According to SG4, a $\mathrm{Li_{Na}}$ center in NaC [Immm] (1 in 16) has a theoretical widest gap near the Fermi level of 3.343 eV and a theoretical gap between filled and empty levels of 3.343 eV.